rev-vdW-DF2//r2SCAN+rVV10 predicts that the reaction I(g) → I(surface) on aluminum (111) surface, bare before adsorption, with 1.2 × 10¹⁴ I atoms/cm² adsorbed (surface area of 0.83 nm² per cell) (remark: r2SCAN+rVV10 missed its lab check) has a mean energy change of the reaction on going from zero to this coverage of -2.51 eV.
RPBE//r2SCAN+rVV10 gives the reaction HCl(g) → HCl(surface, split or whole) on α-cristobalite SiO2(101) with 4.9 single silanols per nm², after adsorbing 4.9 HCl per nm² (1.63 nm² cell) (remark: not checked against measurements) a mean energy change of the reaction on going from zero to this coverage of -0.16 eV and a mean reaction energy between 3.7 nm⁻² and this coverage of -0.26 eV.